Simulation summary

crystal	system	theory	remark	C_Q (e²qQ/h) of ¹⁷O [MHz]
amorphous InGaZnO4 of low density (5.53 g/cm³)	O atom (bonded to 3 Ga; 2.78 Å from the defect) at an O vacancy (charge 0; the missing O was bonded to 1 Ga and 3 Zn; nearest metals Zn at 1.7 Å, Ga at 1.8 Å, Zn at 2.2 Å, Zn at 3.3 Å and Zn at 3.5 Å)	LAK on r²SCAN geometries	such values missed their lab check; a learned potential made the glass	4.26